Calculated properties

According to r²SCAN+rVV10, Y,Ge-codoped polar orthorhombic (Pca2_1) ZrO2 with Y on 12.5% and Ge on 6.25% of the cation sites and compensating vacancies on 3.12% of the O sites (stress-free, one quasi-random Zr26Y4Ge2O62 cell) (remark: the polar phase is strongly distorted) has a mean static relative permittivity at constant strain of 32.0, a long-axis (a) static dielectric constant, strain-clamped of 21.4, a low-frequency dielectric constant along [010], clamped cell of 27.1 and a static dielectric constant along the polar c axis at fixed strain of 47.5.
According to DFT (PBEsol), Ba-doped tetragonal (P42/nmc) HfO2 with Ba on 3.12% of cation sites and compensating vacancies on 1.56% of O sites (clamped to the polar phase's (001) plane at -2% biaxial strain, in its own lowest orientation, one quasi-random Hf31BaO63 cell) (remark: the same calculation in r2SCAN+rVV10 missed its lab check; the tetragonal cell is distorted, and is tetragonal only on average) has a mean static relative permittivity at constant strain of 31.4, an out-of-plane static permittivity at fixed strain, fourfold axis in plane of 29.3, a smallest principal component of the clamped static dielectric tensor of 26.7, an intermediate principal static dielectric constant (strain-clamped) of 28.4 and a maximum principal value of the clamped static dielectric tensor (constant strain) of 39.0.
At the DFT-LDA level, rutile TiO2 with 1 Lu for Ti and 1 Ta for Ti in 8 formula units (lowest arrangement found, stress-free, space group Cm, the ideal rutile cell's axes a ≤ b, single domain at 0 K and fixed strain) (remark: the same calculation in r2SCAN+rVV10 missed its lab check; functionals disagree over twofold along one direction; the cell is polar, so this may be a frozen ferroelectric's response; undoped rutile TiO2 comes out much too soft) shows a mean static relative permittivity of 132, a total (electronic + ionic) dielectric constant along a of 146, a static relative permittivity along the b axis of 146 and a total (ionic + electronic) dielectric constant in the c direction of 105.
At the DFT-LDA level, m-phase ZrO2 (P21/c) with a titanium content of 9.38% of all cations (stress-free, one quasi-random Zr29Ti3O64 cell) shows a mean static relative permittivity at constant strain of 21.0, a smallest principal component of the clamped static dielectric tensor of 16.7, an intermediate principal static dielectric constant (strain-clamped) of 22.1 and a maximum principal value of the clamped static dielectric tensor (constant strain) of 24.2.
At the DFT-LDA level, monoclinic (P21/c) ZrO2 with Ca on 3.12% of the cation sites and compensating vacancies on 1.56% of the O sites (clamped to the polar phase's (001) plane at -1% biaxial strain, in its own lowest orientation, one quasi-random Zr31CaO63 cell) (remark: not checked against measurements) shows a mean static relative permittivity at constant strain of 18.6, a static permittivity normal to the film at fixed strain, with its long axis along the film's normal and its twofold axis in the film's plane of 15.7, a ⟨ε∞⟩ of 5.24, a smallest principal component of the clamped static dielectric tensor of 15.6, an intermediate principal static dielectric constant (strain-clamped) of 19.7 and a maximum principal value of the clamped static dielectric tensor (constant strain) of 20.7.
According to DFT-LDA, tetragonal (P42/nmc) Hf0.5Zr0.5O2 with Ti on 6.25% of the cation sites (stress-free, one quasi-random Hf15Zr15Ti2O64 cell) (remark: the same calculation in r2SCAN+rVV10 missed its lab check; the cell is held, and may deform if free; functionals disagree widely) has a mean static relative permittivity at constant strain of 50.1, a smallest principal component of the clamped static dielectric tensor of 20.2, an intermediate principal static dielectric constant (strain-clamped) of 62.4 and a maximum principal value of the clamped static dielectric tensor (constant strain) of 67.6.
According to DFT-LDA, monoclinic (P21/c) Hf0.5Zr0.5O2 with Ca on 3.12% of the cation sites and compensating vacancies on 1.56% of the O sites (clamped to the polar phase's (001) plane at +2% biaxial strain, in its own lowest orientation, one quasi-random Zr16Hf15CaO63 cell) (remark: not checked against measurements) has a mean static relative permittivity at constant strain of 18.1, a strain-clamped static permittivity along the film normal, with both the long axis and the twofold axis in the plane of the film of 20.5, a ⟨ε∞⟩ of 5.05, a smallest principal component of the clamped static dielectric tensor of 15.3, an intermediate principal static dielectric constant (strain-clamped) of 18.5 and a maximum principal value of the clamped static dielectric tensor (constant strain) of 20.5.
At the r2SCAN meta-GGA level, Hf0.5Zr0.5O2 (polar orthorhombic Pca2₁) doped with Ba on 3.12% of the cation sublattice and charge-balanced by vacancies on 1.56% of O sites ((001) film at +1% biaxial strain, one quasi-random Zr16Hf15BaO63 cell) (remark: not checked against measurements) shows a mean static relative permittivity at constant strain of 25.5, an out-of-plane static dielectric constant at fixed strain of 26.9, a ⟨ε∞⟩ of 4.84, a long-axis (a) static dielectric constant, strain-clamped of 21.9, a low-frequency dielectric constant along [010], clamped cell of 27.6 and a static dielectric constant along the polar c axis at fixed strain of 26.9.
At the r²SCAN+rVV10 level, ZrO2 in the tetragonal P42/nmc phase with 3.12% gadolinium and 3.12% tantalum substitution on the cation sublattice (stress-free, one quasi-random Zr30GdTaO64 cell) (remark: this method missed its lab check; functionals disagree widely) shows a mean static relative permittivity at constant strain of 57.7, a smallest principal component of the clamped static dielectric tensor of 19.5, an intermediate principal static dielectric constant (strain-clamped) of 70.9 and a maximum principal value of the clamped static dielectric tensor (constant strain) of 82.6.
According to r2SCAN meta-GGA, polar orthorhombic (Pca21) ZrO2 with La on 6.25% of the cation sites, Ga on 6.25% of the cation sites and compensating vacancies on 3.12% of the O sites (stress-free, one quasi-random Zr28La2Ga2O62 cell) (remark: the polar phase is strongly distorted; linear only in small fields) has a mean static relative permittivity at constant strain of 34.8, a long-axis (a) static dielectric constant, strain-clamped of 21.7, a low-frequency dielectric constant along [010], clamped cell of 30.8 and a static dielectric constant along the polar c axis at fixed strain of 51.8.
At the DFT-LDA level, Hf0.5Zr0.5O2 (polar orthorhombic Pca2₁) doped with Ga on 12.5% of the cation sublattice and charge-balanced by vacancies on 3.12% of O sites ((001) film at 0% biaxial strain, one quasi-random Hf14Zr14Ga4O62 cell) (remark: not checked against measurements) shows a mean static relative permittivity at constant strain of 25.1, an out-of-plane static dielectric constant at fixed strain of 30.2, a ⟨ε∞⟩ of 5.15, a long-axis (a) static dielectric constant, strain-clamped of 20.0, a low-frequency dielectric constant along [010], clamped cell of 25.2 and a static dielectric constant along the polar c axis at fixed strain of 30.2.
According to DFT (PBEsol), LaScO3 with the perovskite structure ((111) film at +2% biaxial strain, space group P21/c, pseudocubic axes a ≤ b ≤ c, single domain at 0 K and fixed strain) (remark: not checked against measurements) has a mean static relative permittivity of 34.0, a static out-of-plane permittivity of 33.4, a total (electronic + ionic) dielectric constant along a of 32.9, a static relative permittivity along the b axis of 32.9 and a total (ionic + electronic) dielectric constant in the c direction of 36.1.